First-principles data

| compound | space group | system | functional | Seebeck coefficient α (no doping, 300 K, 1/τ ∝ DOS) [μV/K] |
|---|---|---|---|---|
| NbPtAl | F-43m, No. 216 | temperature: 300 | scattering in proportion to the density of states in r²SCAN with spin-orbit coupling | -35 |